First-principles data

| crystal | space group | functional | mean atomic volume [Å3/atom] |
|---|---|---|---|
| intermetallic MnRuNiGa | No. 119 | PET-OMat-S (machine-learned potential) | 13.0 |